PtSnMoS6 (P312), ultrathin sheet, 1 layer; PBEsol+DMFT; largest lasting moment of a d shell in the paramagnet: 0.397 μB; largest instantaneous moment of a d shell: 1.904 μB
TiTa2Fe3 (P4/mmm), point defect V_Fe^{0} (14-fold site), 24-atom cell; PBEsol+DMFT; largest lasting moment of a d shell in the paramagnet: 0.926 μB; largest instantaneous moment of a d shell: 1.871 μB